First-principles data

Compound	Case	Method	Remark	Initial-state Ga 1s core-level binding energy shift relative to the Ga average in the defect-free film [eV]	Ga 1s binding energy shift without final-state effects, relative to the same atom in the absence of the defect [eV]
amorphous In-Ga oxide (In:Ga = 1:2)	Ga atom (bonded to 4 O; 3.18 Å from the defect) at an O vacancy holding one H (charge -1; as H on metal; the missing O was bonded to 1 In and 2 Ga; nearest metals Ga at 1.6 Å, In at 1.7 Å, Ga at 2.1 Å, Ga at 3.2 Å and Ga at 3.8 Å)	DFT-r2SCAN	not checked against measurements; a learned potential made the glass; metals trap two of the electrons, and in HSE06 such forms are almost never as stable as charge +1; without the cell's charged background, about 0.2 eV higher per unit of positive charge; with the core hole its sign may differ	-0.06	-0.26
amorphous Ga-Zn-O with Ga:Zn = 1:1	Ga atom (with a share of the trapped electrons; neighbours O at 1.89 and 1.96 Å; H at 1.64 Å; nearest metal Ga at 2.49 Å; 1.23 Å from the defect) at an O vacancy holding one H (charge -1; as H on metal; the missing O was bonded to 2 Ga and 1 Zn; nearest metals Ga at 1.2 Å, Ga at 1.8 Å, Zn at 2.1 Å, Ga at 3.4 Å and Ga at 3.7 Å)	DFT-r2SCAN	not checked against measurements; a learned potential made the glass; metals trap two of the electrons; without the cell's charged background, about 0.2 eV higher per unit of positive charge; with the core hole its sign may differ	0.32	0.11